Nb2MoSb2AsTe4 (I-42m, No. 121)
functional: r2SCAN+rVV10
enthalpy of formation: -0.3 eV atom⁻¹

rock-salt InAs (311)
functional: DFT-r2SCAN
vacuum work function: 4.8 eV
expt.: InAs (zincblende, F-43m): work function 4.55 eV

Ca2AlGeO6 (P21/c)
functional: r2SCAN+rVV10
remark: the magnetic order is undecided
magnetic moment per atom: 0.1 μ_B/atom

Na2ThAs2 (P-3m1, No. 164)
functional: r2SCAN+rVV10
K_0: 49 GPa

SrBiFeTiO6 (R3, No. 146)
functional: r2SCAN+U
enthalpy of formation: -2.5 eV atom⁻¹

MgGe (201) (P4/mmm, No. 123)
functional: DFT-r2SCAN
remark: perhaps lowered by a distortion
surface energy per unit area: 0.5 J/m^2

K6ScHf2Te6Cl3 (P-31m), wavelength: 555, thickness: 200
functional: r2SCAN+rVV10
smallest eigenvalue of the plasma frequency tensor: 0.13 eV
second-highest principal plasma energy divided by the highest: 1
photon-energy span of the optically clear window above the lowest-lying plasmon mode: 0.00 eV
reflectivity at 555 nm: 24 %
localized surface plasmon resonance quality factor −ε_1/ε_2 at 555 nm: 0.00
CIE 1976 lightness (L*): 55

Ba(BrO3)2·H2O (Cc)
functional: DD-r2SCANH with spin-orbit coupling
calculated bandgap energy: 7.9 eV